Q: What does PET-OMat-S+D3(BJ) (machine-learned potential) give for monoclinic SeS in P2 (at 1.5 gigapascals)?
A: The mean atomic volume is 23 Å^3/atom.

Q: What does GGA-PBEsol give for rhombohedral Li8VO6 in R-3?
A: The largest local spin magnetic moment μ_spin is 0.822 μ_B.